Computed values

formula; space group; case; method; remark; static relative permittivity; experiment
Cs₂SeI₄; I4/mmm, No. 139; biaxial ε∥ = +3%, (001) plane; r²SCAN+D4; -; 6.7; -
NaLi5H4At2; C222; -; PBEsol; doubtful: two programs disagree under PBEsol; 21.8; -
BiRbSTe; R3m, No. 160; -; PBEsol; -; 31.4; -
VZnAgO₄; I4̄, No. 82; -; PBEsol; -; 8.8; -
CdCa₄SrSe₆; C2/m, No. 12; -; r2SCAN; -; 15.6; -
BAl₂N₃; Cc, No. 9; -; r2SCAN; -; 9.1; -
GaInP₂; Cmmm, No. 65; under 6 GPa pressure; r2SCAN; -; 10.7; -
pyrite-type silicon(IV) oxide; -; under 1.5 GPa pressure; PBEsol; -; 14.8; SiO2 (amorphous) at ambient pressure: static permittivity = 3.9 (298 K)
SnZnO₂; I4mm, No. 107; -; PBEsol; doubtful; 11.1; -
SrPb₂S₃; P3̄m1, No. 164; -; PBEsol; doubtful; 43.8; -
SrHOI; P6₃mc, No. 186; biaxial ε∥ = -3%, (0001) plane; r²SCAN+D4; -; 6.7; -
GeO2; I-4m2; -; PBEsol; -; 5.0; GeO2 (phase not stated): static permittivity = 7.44 (in the basal plane, 298 K, infrared)
ScNaO₂; I4̄2d, No. 122; -; r2SCAN; -; 6.6; -
Li₂NaO₃; R32, No. 155; -; r²SCAN+D3(BJ)-ATM; -; 15.0; -
Ca₂SrAs₂; P3̄m1, No. 164; -; PBEsol; -; 14.6; -
K₃H₂F; P3̄m1, No. 164; -; r2SCAN; -; 6.5; -
Li₄RbCsSb₂; Pmm2, No. 25; -; PBEsol; doubtful; 11.7; -
Zn₄CdTe₅; R3m, No. 160; -; r2SCAN; -; 10.5; -
ilmenite-type zinc metatitanate; -; -; PBEsol; -; 26.0; static permittivity = 21 (ceramic, microwave frequency)
AgFr₂SbBr₂Cl₄; I4/mmm, No. 139; -; r²SCAN+D4; -; 11.7; -
Bi₂Cs₂O₅; P1, No. 1; under uniaxial strain of -0.75% in the [100] direction; PBEsol; -; 13.2; -
ScVO4; P2/c; -1.6% uniaxial strain along [010]; r2SCAN; doubtful: two programs disagree under PBEsol; 33.1; -
Zn₄MgS₅; R3m, No. 160; -; PBEsol; -; 8.6; -
BiYNa₂Te₄; P2/m, No. 10; (100) plane strained biaxially by +2%, remaining dimensions unchanged; PBEsol; -; 26.3; -